First-principles data

[mBEEF] TiMoAl₂ intermetallic (space group Imm2), (010) surface, d_slab = 12.6 Å: DOS near E_F (about ±0.2 eV) = 0.665 states/eV per atom